| compound | space group | theory | remark | energy of mixing from ZnSiN2 and MgSiN2 in the R-3m structure [meV/atom] |
|---|---|---|---|---|
| MgN4Si2Zn | P2/m | PBEsol | doubtful: it includes the strain energy of another functional's geometry | -9.830 |